Calculated properties

Formula; Case; Functional; Remark; Result
SiO2 glass of ordinary density modelled by the bond-switching method; reaction Si-O + HBr → Si-Br + H-O of one molecule with one Si-O bond, attack on Si bonded to 4 O, cleaving one typical 1.6 Å bond to O that bridges 2 Si at 155°; transition-state theory on r²SCAN+rVV10; "not checked against measurements; the glass is a bond-switching model; the attacked bond doesn't fully break; no tunnelling or back reaction"; log₁₀ A (pre-exponential factor A in s⁻¹, with zero-point correction, 900 °C) 11.9
amorphous phase of Na2Si2O5; reaction Si-O + HF → Si-F + H-O of one molecule with one Si-O bond, attack on Si bonded to 4 O, cleaving one typical 1.67 Å bond to O that bridges 2 Si at 128°; transition-state theory on r²SCAN+rVV10; "not checked against measurements; a learned potential made the glass; other bonds change too; the highest of 2 saddles; includes the molecule's move from another atom, where it may react more easily; rough, as the saddle's unstable mode wasn't resolved; no tunnelling or back reaction"; "log₁₀ A (pre-exponential factor A in s⁻¹, with zero-point correction, 25 °C) 11.8; log₁₀ A (pre-exponential factor A in s⁻¹, with zero-point correction, 400 °C) 12.4; log₁₀ A (pre-exponential factor A in s⁻¹, with zero-point correction, 900 °C) 12.6"
amorphous phase of As2Se3; reaction As-As + H2 → As-H + H-As of one molecule with one As-As bond, bond length 2.54 Å at one typical site, As under attack bonded to 2 Se and 1 As, leaving As to 2 Se and 1 As, inclined 86° and 96° to the bond; transition-state theory on r²SCAN+rVV10; "not checked against measurements; a learned potential made the glass; no tunnelling or back reaction"; log₁₀ A (pre-exponential factor A in s⁻¹, with zero-point correction, 900 °C) 11.9
amorphous carbon-doped silicon oxide (SiCOH) with a methyl/Si molar ratio of one third (represented by Si30C10O55H30); reaction Si-O + CH3OH → Si-OCH3 + H-O of one molecule with one Si-O bond, for one representative 1.64 Å Si–O bond, attacked Si coordinated by 3 O and 1 C, leaving O by 2 Si, Si–O–Si angle 132°; transition-state theory on r²SCAN+rVV10; "not checked against measurements; the glass is a bond-switching model; no tunnelling or back reaction"; "log₁₀ A (pre-exponential factor A in s⁻¹, with zero-point correction, 25 °C) 13.1; intrinsic rate constant at 400 °C with the molecule in place at the bond (log10 of the value in s⁻¹) -0.3; decadic logarithm of the rate in s⁻¹, normalised per bond, with the dissolved molecules in equilibrium with 1 bar of gas at 400 °C -4.3; log₁₀ A (pre-exponential factor A in s⁻¹, with zero-point correction, 400 °C) 12.1; intrinsic rate constant at 900 °C with the molecule in place at the bond (log10 of the value in s⁻¹) 4.7; decadic logarithm of the rate in s⁻¹, normalised per bond, with the dissolved molecules in equilibrium with 1 bar of gas at 900 °C -0.4"
SiCO glass without hydrogen (carbon content 9 at.%, represented by Si42C10O64); reaction Si-C + H2S → Si-SH + H-C of one molecule with one Si-C bond, local environment of one typical 1.89 Å bond: 2 O and 2 C around the attacked Si, 4 Si around the leaving C, whose remaining bonds make 82°, 112° and 120° with that bond; transition-state theory on r²SCAN+rVV10; "not checked against measurements; the glass is a bond-switching model; no tunnelling or back reaction"; "log₁₀ A (pre-exponential factor A in s⁻¹, with zero-point correction, 25 °C) 11.4; intrinsic rate constant at 400 °C with the molecule in place at the bond (log10 of the value in s⁻¹) -16.9; decadic logarithm of the rate in s⁻¹, normalised per bond, with the dissolved molecules in equilibrium with 1 bar of gas at 400 °C -20.0; log₁₀ A (pre-exponential factor A in s⁻¹, with zero-point correction, 400 °C) 10.7; intrinsic rate constant at 900 °C with the molecule in place at the bond (log10 of the value in s⁻¹) -5.3; decadic logarithm of the rate in s⁻¹, normalised per bond, with the dissolved molecules in equilibrium with 1 bar of gas at 900 °C -9.2"
bridged organosilica glass (SiCOH) with 25% CH2 and 75% O bridges (simulated as Si32C16O48H32); reaction Si-C + CH3OH → Si-OCH3 + H-C of one molecule with one Si-C bond, for one representative 1.88 Å Si–C bond, attacked Si coordinated by 2 O and 2 C, leaving C by 2 H and 2 Si, at 107°, 108° and 118° to the breaking bond; transition-state theory on r²SCAN+rVV10; "not checked against measurements; the glass is a bond-switching model; no tunnelling or back reaction"; log₁₀ A (pre-exponential factor A in s⁻¹, with zero-point correction, 900 °C) 12.1
amorphous hydrogenated silicon with 10 at.% hydrogen content (simulated as H12Si108); reaction Si-Si + CH3OH → Si-OCH3 + H-Si of one molecule with one Si-Si bond, representative 2.29 Å Si–Si bond, attacked Si with 2 H + 2 Si neighbours, leaving Si with 4 Si at 101°, 103°, 132° to the bond; transition-state theory on r²SCAN+rVV10; "not checked against measurements; a learned potential made the glass; other bonds change too; the highest of 2 saddles; the attacked bond doesn't fully break; a higher saddle may lie on the way; no tunnelling or back reaction"; "log₁₀ A (pre-exponential factor A in s⁻¹, with zero-point correction, 25 °C) 15.9; intrinsic rate constant at 400 °C with the molecule in place at the bond (log10 of the value in s⁻¹) 1.4; log₁₀ A (pre-exponential factor A in s⁻¹, with zero-point correction, 400 °C) 14.3; intrinsic rate constant at 900 °C with the molecule in place at the bond (log10 of the value in s⁻¹) 6.4; log₁₀ A (pre-exponential factor A in s⁻¹, with zero-point correction, 900 °C) 13.9"
silicon-rich amorphous SiN:H containing 13 at.% hydrogen (modeled as Si52N56H16); reaction Si-H + HCl → Si-Cl + H2 of one molecule with one Si-H bond, a single 1.48 Å bond taken as typical, Si under attack has 1 Si–H and 3 Si–N bonds, leaving H is bonded to 1 Si; transition-state theory on r²SCAN+rVV10; "not checked against measurements; the glass is a bond-switching model; no tunnelling or back reaction"; "log₁₀ A (pre-exponential factor A in s⁻¹, with zero-point correction, 25 °C) 13.4; intrinsic rate constant at 400 °C with the molecule in place at the bond (log10 of the value in s⁻¹) 0.2; decadic logarithm of the rate in s⁻¹, normalised per bond, with the dissolved molecules in equilibrium with 1 bar of gas at 400 °C -4.0; log₁₀ A (pre-exponential factor A in s⁻¹, with zero-point correction, 400 °C) 13.2; intrinsic rate constant at 900 °C with the molecule in place at the bond (log10 of the value in s⁻¹) 5.7; decadic logarithm of the rate in s⁻¹, normalised per bond, with the dissolved molecules in equilibrium with 1 bar of gas at 900 °C 0.4"
amorphous phase of GeS2; reaction Ge-S + NH3 → Ge-NH2 + H-S of one molecule with one Ge-S bond, for one 2.14 Å Ge–S bond chosen for its low-energy transition state, attacked Ge coordinated by 3 S, leaving S by 2 Ge, Ge–S–Ge angle 100°; transition-state theory on r²SCAN+rVV10; "not checked against measurements; a learned potential made the glass; the attacked bond doesn't fully break; no tunnelling or back reaction"; log₁₀ A (pre-exponential factor A in s⁻¹, with zero-point correction, 900 °C) 13.5
hydrogenated amorphous silicon carbide (a-SiC:H, 42 at.% H, Si40C44H60 cell); reaction Si-Si + H2S → Si-SH + H-Si of one molecule with one Si-Si bond, at one 2.21 Å bond picked for a low transition state, with the attacked Si bonded to 1 H, 2 C and 1 Si, and the leaving Si to 3 C and 1 Si at angles of 88°, 100° and 115° to the bond; transition-state theory on r²SCAN+rVV10; "not checked against measurements; the glass is a bond-switching model; other bonds change too; the attacked bond doesn't fully break; no tunnelling or back reaction"; "log₁₀ A (pre-exponential factor A in s⁻¹, with zero-point correction, 25 °C) 14.4; intrinsic rate constant at 400 °C with the molecule in place at the bond (log10 of the value in s⁻¹) 5.6; decadic logarithm of the rate in s⁻¹, normalised per bond, with the dissolved molecules in equilibrium with 1 bar of gas at 400 °C -3.1; log₁₀ A (pre-exponential factor A in s⁻¹, with zero-point correction, 400 °C) 13.7; intrinsic rate constant at 900 °C with the molecule in place at the bond (log10 of the value in s⁻¹) 8.8; decadic logarithm of the rate in s⁻¹, normalised per bond, with the dissolved molecules in equilibrium with 1 bar of gas at 900 °C 0.8"
amorphous SiO2 with one OH group per six Si atoms (Si36O75H6 model); reaction Si-O + H2S → Si-SH + H-O of one molecule with one Si-O bond, for one 1.61 Å Si–O bond chosen for its low-energy transition state, attacked Si coordinated by 4 O, leaving O by 2 Si, Si–O–Si angle 140°; transition-state theory on r²SCAN+rVV10; "not checked against measurements; the glass is a bond-switching model; the highest of 2 saddles; rough, as the saddle's unstable mode wasn't resolved; no tunnelling or back reaction"; log₁₀ A (pre-exponential factor A in s⁻¹, with zero-point correction, 900 °C) 10.5
amorphous phase of La2Si2O7; reaction La-O + H2 → La-H + H-O of one molecule with one La-O bond, breaking one 2.36 Å bond picked so that both TS and product lie low in energy, where the target La has 7 bonds to O and the outgoing O has 3 to La, the breaking one meeting the others at 109° and 110°; transition-state theory on r²SCAN+rVV10; "not checked against measurements; a learned potential made the glass; includes the molecule's move from another atom, where it may react more easily; the attacked bond doesn't fully break; no tunnelling or back reaction"; "log₁₀ A (pre-exponential factor A in s⁻¹, with zero-point correction, 25 °C) 14.1; log₁₀ A (pre-exponential factor A in s⁻¹, with zero-point correction, 400 °C) 13.4; log₁₀ A (pre-exponential factor A in s⁻¹, with zero-point correction, 900 °C) 13.1"
amorphous phase of MgAl2O4; reaction Mg-O + HF → Mg-F + H-O of one molecule with one Mg-O bond, one Mg–O bond (2.01 Å, chosen for a low saddle-point energy), Mg under attack 5-fold coordinated by O, leaving O shared by 2 Al and 1 Mg at 98° and 151° to the bond; transition-state theory on r²SCAN+rVV10; "not checked against measurements; a learned potential made the glass; other bonds change too; includes the molecule's move from another atom, where it may react more easily; the attacked bond doesn't fully break; no tunnelling or back reaction"; "log₁₀ A (pre-exponential factor A in s⁻¹, with zero-point correction, 25 °C) 12.6; log₁₀ A (pre-exponential factor A in s⁻¹, with zero-point correction, 400 °C) 12.6; log₁₀ A (pre-exponential factor A in s⁻¹, with zero-point correction, 900 °C) 12.6"
amorphous phase of Si4O5N2; reaction Si-O + HBr → Si-Br + H-O of one molecule with one Si-O bond, for one representative 1.66 Å Si–O bond, attacked Si coordinated by 3 O and 1 N, leaving O by 2 Si, Si–O–Si angle 93°; transition-state theory on r²SCAN+rVV10; "not checked against measurements; a learned potential made the glass; the attacked bond doesn't fully break; no tunnelling or back reaction"; "log₁₀ A (pre-exponential factor A in s⁻¹, with zero-point correction, 25 °C) 13.6; intrinsic rate constant at 400 °C with the molecule in place at the bond (log10 of the value in s⁻¹) 7.6; decadic logarithm of the rate in s⁻¹, normalised per bond, with the dissolved molecules in equilibrium with 1 bar of gas at 400 °C -11.1; log₁₀ A (pre-exponential factor A in s⁻¹, with zero-point correction, 400 °C) 13.2; intrinsic rate constant at 900 °C with the molecule in place at the bond (log10 of the value in s⁻¹) 9.9; decadic logarithm of the rate in s⁻¹, normalised per bond, with the dissolved molecules in equilibrium with 1 bar of gas at 900 °C -4.1"
amorphous phase of Zn2SiO4; reaction Zn-O + H2 → Zn-H + H-O of one molecule with one Zn-O bond, low-product bond of 2.01 Å, the attacked Zn in 5-fold O coordination, the leaving O linked to 1 Si and 2 Zn at 95° and 140° to the bond; transition-state theory on r²SCAN+rVV10; "not checked against measurements; a learned potential made the glass; other bonds change too; reducing the cations instead may be far more favourable; no tunnelling or back reaction"; "log₁₀ A (pre-exponential factor A in s⁻¹, with zero-point correction, 25 °C) 12.2; log₁₀ A (pre-exponential factor A in s⁻¹, with zero-point correction, 400 °C) 11.9; log₁₀ A (pre-exponential factor A in s⁻¹, with zero-point correction, 900 °C) 11.7"